formula & space group & functional & vacuum work function [eV] \\
\hline
Al$_{2}$GaSnZr$_{2}$(001) & No. 51 & DFT-r2SCAN & 4.2 \\